Simulation summary

Formula & Case & Theory & Remark & Average ΔE$_{seg}$ per solute relative to the lowest-energy bulk site in MoSi$_2$ (negative values favor segregation) [eV] \\
\hline
H at the asymmetric 60° grain boundary (-9 3 4)/(-5 -1 20) in C11b MoSi2 & lowest arrangement found, 3.32 solute atoms per nm² & RPBE & not checked against measurements; the solute changed the boundary's structure & -1.10 \\